Calculated properties

Pd3Se2 (palladium selenide) (R3, No. 146), P(Se), 1 of 14 replaced; r2SCAN; unit-cell parameter a 6.434 Å; unit-cell edge length c 7.842 Å; average of the 6 shortest interatomic distances from the doping site 2.406 Å; atomic volume change ΔΩ/Ω_0 -0.796 %
Hf2TaSe3Te3 (P3m1), neutral Te vacancy (site 1 of 3), 36-atom cell; rVV10; density of states N(E) averaged over approximately E_F ± 0.4 eV 0.475 states/eV per atom
Sn5Ge2Si5 (P3m1, No. 156), neutral v(Si) (site 3 of 5), calculated in a cell of 36 atoms; PBEsol; density of states N(E) averaged over approximately E_F ± 0.4 eV 0.200 states/eV per atom
TiV5 (Cmmm), (100) surface, 10.8 Å film; r2SCAN; average nearest-neighbor distance ⟨d_NN⟩ 2.530 Å; slab thickness between the outermost nuclei 8.691 Å; shortest interatomic distance d_min 2.473 Å
TaRh, (001) film, about 11 Å thick ({0001} on the underlying hexagonal axes); LDA; calculated band gap 0.00 eV
Li2CaAg2As2 (lithium calcium silver arsenide) (R-3m, No. 166); PET-OMAD-S (machine-learned potential); volume 18.2 Å³ per atom
NbNaCs2OF5 (I4mm, No. 107), neutral Na(i), relative to the pure elements, supercell of 30 atoms; r2SCAN; formation enthalpy 1.66 eV
K2Sn3Te5 (potassium tin telluride) (C2/m, No. 12), (0 1 0) surface, 9.0 Å thin film; HSE06; average nearest-neighbor distance ⟨d_NN⟩ 2.986 Å; slab thickness between the outermost nuclei 7.545 Å; shortest interatomic distance d_min 2.727 Å
intermetallic Co2Pt4Ni3 (C2/m, No. 12); PBEsol; ΔE_f -0.04 eV per atom
intermetallic ScTi2Ga4 (I4/mmm, No. 139), (1 0 1) surface, 12.5 Å thin film; HSE06; WF 4.52 eV
Co3Si (P63/mmc), Hf substituting for Co, 1 in 18; r2SCAN; density of states N(E) averaged over approximately E_F ± 0.4 eV 1.042 states/eV per atom
MoW2Si5C8 (R3m, No. 160); PET-OMAD-S (machine-learned potential); shear modulus (VRH average) 90.82 GPa; aggregate Young's modulus Y (VRH) 239.4 GPa; second-order elastic constant C11 355.8 GPa; second-order elastic constant C12 135.9 GPa; second-order elastic constant C13 137.0 GPa; second-order elastic constant C33 455.5 GPa
Ru2Cl5I (Amm2, No. 38), Pt(Ru), 1 of 8 replaced; r2SCAN; density of states N(E) averaged over approximately E_F ± 0.4 eV 0.571 states/eV per atom
Ga2Al3N5 (gallium aluminum nitride) (I-4m2, No. 119), Pb(Al) (site 1 of 2), 1 of 15 replaced; PET-OMat-S (machine-learned potential); substitution energy E_sub 5.68 eV
intermetallic V4Fe5Al (P4/mmm, No. 123), (1 1 0) surface, 4.0 Å thin film; PBEsol+DMFT; largest screened d-shell local moment in the paramagnetic phase 0.802 Bohr magnetons; max. instantaneous d moment 2.011 Bohr magnetons; effective mass enhancement 1.684
intermetallic Ta3Ni4 (I4/mmm, No. 139), (1 0 0) surface, 4.7 Å thin film; r2SCAN; calculated band gap 0.00 eV